DFT results

Compound; Space group; System; Method; Remark; Result
aqueous-phase scission of the zirconium–oxygen bond in ZrF₃-OZr(OH)₃ (a molecular model for ZrO₂) by HF; -; microsolvated by 3 extra waters, 1 mol/L etchant, metal binds the entering ligand first; ωB97M-V/C-PCM//B3LYP-D4; "this method missed its lab check; the metal has fewer neighbors than in many solids, so may react far more easily than its film; the metal may hold too few waters; ωB97M-V's barriers on metals are below measured ones; forms with a further bridge, which can be much lower, were left out"; "Gibbs energy barrier at 25 °C (largest rise from the reactants or any minimum reached first) 87.7 kJ/mol; log10 of the Eyring rate per bond in s⁻¹ (25 °C, 1 mol/L of etchant) -2.6"
4H-SiC; P63mc; interstitial H next to interstitial O, net spin 1 μB at charge 0 and 0 μB at charge -1, in a metastable form at charge -1; DD-r2SCAN; one charge is never the lowest (negative U); "transition level above valence band (0/-1) 3.30 eV; transition level below conduction band (0/-1) 0.20 eV"
rhombohedral Sb2Te3; R-3m; Bi on Te's site, on the 6c site with 3 Sb neighbours at a mean 3.00 Å; r2SCAN+rVV10 with HSE06 band edges + a hydrogenic model with r2SCAN's band mass; "an unsure finite-size correction; spin-orbit coupling matters here, and is left out; this method missed its lab check"; "transition level above valence band (0/-1) 0.00 eV; transition level below conduction band (0/-1) 0.43 eV"
amorphous InGaO_x (In/Ga = 1/2); -; "O atom (bonded to 3 Ga; 1.68 Å from the defect) at an O vacancy with one H 3.4 Å away (charge +1; as H on metal; the missing O was bonded to 1 In and 3 Ga; the metals nearest to the vacant site are Ga at 1.8 Å, Ga at 2.0 Å, Ga at 2.2 Å, In at 2.7 Å and Ga at 3.3 Å)"; HSE06 on r2SCAN geometries; "such values missed their lab check; a learned potential made the glass"; quadrupole coupling C_Q of ¹⁷O 6.82 MHz
InP (F-43m) with F on 3.12% of the P sites (6.1×10²⁰ cm⁻³); -; periodic array of neutral dopants, at the undoped r2SCAN+rVV10 lattice, site symmetry mm2, no spin-orbit coupling; r2SCAN; "not checked against measurements; another form is close in energy, and other methods may prefer it; other states lie between the host-like edges"; theoretical change in the band gap on doping (between the host-like band edges) 0.231 eV
H interstitial near the amorphous La₂O₃/amorphous SiO₂ interface; -; interface 1, 4.0 Å into a-La₂O₃, bonds to 1 La + 1 O (q = +1) and to 3 La (q = -1), Fermi energy at the top of the a-La₂O₃ valence band, relative to H₂ molecules; r2SCAN; "one site in one model; includes a wider rearrangement of the stack; not checked against measurements"; formation energy (charge -1) 2.60 eV
hexagonal GaN; -; pair made of an As substitutional on N and a P substitutional on N, charge +1, spin 1/2, about C1 symmetry, nucleus: Ga with 2 N at 1.87 Å, 1 P at 2.23 Å and 1 As at 2.30 Å, 2.3 Å from the atom with the most spin; HSE06; the isotropic part lacks core polarization; "isotropic ⁶⁹Ga hyperfine coupling a -58.2 MHz; axial ⁶⁹Ga hyperfine coupling b (A∥ = a + 2b) 27.9 MHz"
aqueous WO₂(OH)-OWO₂OH + Cl⁻ reaction (W–O cleavage, WO₃ cluster model); -; microsolvated by 3 extra waters, 1 mol/L etchant, metal binds the entering ligand first; LC-ωPBE-D3(BJ)/SMD//B3LYP-D4; "this method missed its lab check; rough, as its top isn't a saddle; the metal has fewer neighbors than in many solids, so may react far more easily than its film; the metal may hold too few waters; ωB97M-V's barriers on metals are below measured ones; forms with a further bridge, which can be much lower, were left out"; "Gibbs energy barrier at 25 °C (largest rise from the reactants or any minimum reached first) 43.5 kJ/mol; log10 of the Eyring rate per bond in s⁻¹ (25 °C, 1 mol/L of etchant) 5.2"